{"compound": "CaAlF5 (calcium pentafluoroaluminate)", "space_group": "Pnma, orthorhombic", "system": "gap: HSE06, wavelength: 589, thickness: 500", "method": "r2SCAN with independent particles and HSE06's gap, where absorption reaches 1 per μm", "photon energy at which the absorption coefficient reaches 1 μm⁻¹ [eV]": 10.02}
{"compound": "rhombohedral perovskite lanthanum gallium oxide", "system": "gap: HSE06, wavelength: 589, thickness: 500", "method": "r2SCAN with independent particles and HSE06's gap, where absorption reaches 1 per μm", "remark": "by direct transitions alone, 0.19 eV above the indirect gap", "photon energy at which the absorption coefficient reaches 1 μm⁻¹ [eV]": 5.66}
{"compound": "CaEu4Br4F6", "space_group": "I4/mmm", "system": "gap: HSE06, wavelength: 589, thickness: 500", "method": "r2SCAN with independent particles and HSE06's gap, where absorption reaches 1 per μm", "remark": "by direct transitions alone, 0.10 eV above the indirect gap", "photon energy at which the absorption coefficient reaches 1 μm⁻¹ [eV]": 3.34}
{"compound": "LiPbF3", "space_group": "P63, hexagonal", "system": "gap: HSE06, wavelength: 589, thickness: 500", "method": "r2SCAN+rVV10 with independent particles and HSE06's gap, where absorption reaches 1 per μm", "photon energy at which the absorption coefficient reaches 1 μm⁻¹ [eV]": 6.41}
{"compound": "Ag2In2GeS6", "space_group": "Cc", "system": "gap: G0W0, wavelength: 589, thickness: 500", "method": "r2SCAN+rVV10 with independent particles and G0W0's gap, where absorption reaches 1 per μm", "photon energy at which the absorption coefficient reaches 1 μm⁻¹ [eV]": 2.44}
{"compound": "Cr3TiO6", "space_group": "P1", "system": "gap: HSE06, wavelength: 589, thickness: 500", "method": "r2SCAN+U with independent particles and HSE06's gap, where absorption reaches 1 per μm", "remark": "by direct transitions alone, 0.12 eV above the indirect gap", "photon energy at which the absorption coefficient reaches 1 μm⁻¹ [eV]": 2.06}
{"compound": "Pb3O4 (trilead tetraoxide)", "space_group": "P42/mbc, tetragonal", "system": "gap: HSE06, wavelength: 589, thickness: 500", "method": "r2SCAN with independent particles and HSE06's gap, where absorption reaches 1 per μm", "remark": "by direct transitions alone, 0.09 eV above the indirect gap", "photon energy at which the absorption coefficient reaches 1 μm⁻¹ [eV]": 2.18}
{"compound": "TlCu2NbS4", "space_group": "Ama2", "system": "gap: HSE06, wavelength: 470, thickness: 500", "method": "r2SCAN+rVV10 with independent particles and HSE06's gap, where absorption reaches 1 per μm", "photon energy at which the absorption coefficient reaches 1 μm⁻¹ [eV]": 2.64}
{"compound": "BaCdAu2(CN)6", "space_group": "P1, triclinic", "system": "gap: HSE06, wavelength: 589, thickness: 500", "method": "r2SCAN with independent particles and HSE06's gap, where absorption reaches 1 per μm", "remark": "by direct transitions alone, 1.16 eV above the indirect gap", "photon energy at which the absorption coefficient reaches 1 μm⁻¹ [eV]": 3.36}
{"compound": "NaSn3SbTe5", "space_group": "R3m", "system": "gap: HSE06, wavelength: 589, thickness: 500", "method": "r2SCAN+rVV10 with independent particles and HSE06's gap, where absorption reaches 1 per μm", "photon energy at which the absorption coefficient reaches 1 μm⁻¹ [eV]": 0.48}
{"compound": "Cs4Sn3I2Br10", "space_group": "C2/m", "system": "gap: HSE06, wavelength: 1550, thickness: 500", "method": "r2SCAN+rVV10 with independent particles and HSE06's gap, where absorption reaches 1 per μm", "remark": "by direct transitions alone, 0.06 eV above the indirect gap", "photon energy at which the absorption coefficient reaches 1 μm⁻¹ [eV]": 0.62}
{"compound": "inverse spinel magnesium thioindate", "space_group": "Imma, orthorhombic", "system": "gap: G0W0, wavelength: 450, thickness: 500", "method": "r2SCAN with independent particles and G0W0's gap, where absorption reaches 1 per μm", "photon energy at which the absorption coefficient reaches 1 μm⁻¹ [eV]": 2.53}